DFT results

Compound & Space group & Case & Method & Remark & Formation energy [eV/atom] & expt. \\
\hline
Ba4SeSTe2 & No. 25 & - & LDA & doubtful: it includes the strain energy of another functional's geometry & -2.06 & - \\
CdMg3Ca2Ba2 & No. 35 & 2 + 2 superlattice & PET-OMat-S (machine-learned potential) & - & -0.10 & - \\
PbSrH2O2ClBr & No. 156 & 1 + 1 superlattice & LDA & - & -1.91 & - \\
InPdV4 & No. 65 & - & BEEF-vdW & doubtful: it includes the strain energy of another functional's geometry & -0.06 & - \\
CsAuSeS & Pmc21 & 2 + 2 superlattice & MACE-MPA-0 (machine-learned potential) & - & -0.61 & - \\
TiHfCa2Sb4 & No. 11 & 2 + 2 superlattice & vdW-DF & doubtful: it includes the strain energy of another functional's geometry & -0.71 & - \\
ZrPdPtSi2 & I-4m2 & - & TPSS & doubtful: it includes the strain energy of another functional's geometry & -0.84 & - \\
RuO2 & No. 136 & - & SCAN+rVV10 & doubtful: it includes the strain energy of another functional's geometry & -1.29 & formation enthalpy = -72.8 kcal/mol (298 K) \\
Ga3Al3Pt2Co4 & No. 47 & 2 + 2 superlattice & r²SCAN & - & -0.50 & - \\
Pt2NbTaSe6Te2 & No. 156 & 1 + 1 superlattice & WC & doubtful: it includes the strain energy of another functional's geometry & -0.48 & - \\
ZrGa2-type Al2Ti & - & - & r²SCAN & - & -0.48 & - \\
SrAsH & No. 160 & - & PBEsol & - & -0.73 & - \\